Computed values

rev-vdW-DF2 run on reaction WBr5(g) + 3/2 Si3H8(g) → WSi2(s) + 5/2 SiBr2(g) + 6 H2(g) (remark: this method missed its lab check, putting depositions too far uphill) finished: reaction energy from total electronic energies = -1.23 eV, ΔG at 200 °C with each gas at 1 bar = -4.81 eV, ΔG at 300 °C with each gas at 1 bar = -5.47 eV, ΔG at 400 °C with each gas at 1 bar = -6.14 eV